First-principles data

## zinkosite (ZnSO4)
AM05 results
remark: doubtful: the cell may not be fully relaxed
computed band gap Eg: 4.24 eV

## Si3C in Pmn2_1
PBE results
D(E) averaged from about 0.2 eV below to about 0.2 eV above EF: 0.127 states/eV per atom

## TaNbO5 in Pmm2
PBEsol results
maximum first-shell Nb–neighbour separation r_max: 2.197 Å

## CoNiMo2O8 in C2/m
PBE+U results
formation enthalpy: -1.82 eV/atom

## MnP-type FeP in Pnma, +3% (010) biaxial strain, out-of-plane dimension fixed
WC results
net spin moment: 0.00 μB/atom

## Hg2Cd3S2Se3 in R3m
Stillinger-Weber (force field) results
compression modulus: 57 GPa

## TiS2 in P-3m1, +3% (0001) biaxial strain, out-of-plane dimension fixed
LDA results
⟨vF⟩: 2.818 10⁵ m/s
E_strained − E_unstrained: 16.93 meV per atom
direction-averaged in-plane stress σip (positive for tension): 4.989 GPa

## YV3O6 in R3
PBE results
density: 5.082 g/cm³
mean distance to the closest neighbouring atom: 2.009 Å
unit-cell edge length a: 5.241 Å
unit-cell edge length c: 13.92 Å
average V-site bond length (6 nearest neighbors): 2.031 Å

## Sr2TiBiO6 in Fm-3m
LAK results
D(E) averaged from about 0.2 eV below to about 0.2 eV above EF: 0.194 states/eV per atom

## CdZn2Te3 in P3m1, -1% uniaxial deformation along [1-100]
bond-order (force field) results
E_strained − E_unstrained: 0.370 meV per atom
uniaxial normal stress (compression negative): -0.411 GPa

## Tl2MgZnH6 in Fm-3m
PET-OMat-S (machine-learned potential) results
volume: 12.7 Å³/atom

## MnFeCo3Ni3 in R-3m
WC results
volume: 10.7 Å³/atom

## Cd5S2SeTe2 in I-4m2
PBE results
computed lowest direct bandgap: 0.399 eV

## VSn2 in P6422, +3.6% uniaxial strain along [0001]
PBE results
D(E) averaged from about 0.2 eV below to about 0.2 eV above EF: 0.609 states/eV per atom
spin polarisation of the electronic states near the Fermi level: 17.05 %
maximum spin magnetic moment on a single atom: 0.818 Bohr magnetons

## wurtzite CuCl
GFN1-xTB (tight binding) results
Hill shear modulus: 12.31 GPa
modulus of elasticity (Hill average): 34.53 GPa
elastic constant C11: 75.18 GPa
elastic constant C12: 51.55 GPa
elastic constant C13: 48.34 GPa
expt.: CuCl (F-43m): shear modulus 8.9 GPa, Young's modulus 24.8 GPa

## CaCl2-type PtO2, biaxially strained by -1.2% in the (001) plane
PET-OMat-S (machine-learned potential) results
softest optical mode frequency at q = 0 (negative if unstable): 174.8 cm⁻¹